HSE06 gives interstitial Na in zinc-blende AlP in F-43m a d_min(Na–Al), q = +1 of 2.56 angstrom.